Calculated properties

We ran LAK on r²SCAN geometries on W-doped SnO₂ (P42/mnm, 3.12% of Sn sites substituted, 8.6×10²⁰ cm⁻³) (periodic array of neutral dopants, at the undoped r2SCAN lattice, no spin-orbit coupling) (remark: not checked against measurements) and found that its mean energy of the third-lowest majority-spin W d level in the conduction band (above the valence band edge) is 3.55 eV, its bottom of the third-lowest majority-spin W d level in the conduction band (above the valence band edge) is 3.55 eV, its top of the third-lowest majority-spin W d level in the conduction band (above the valence band edge) is 3.57 eV, its filling of the third-lowest majority-spin W d level in the conduction band is 0.0 % and its share on W of the third-lowest majority-spin W d level in the conduction band is 75 %.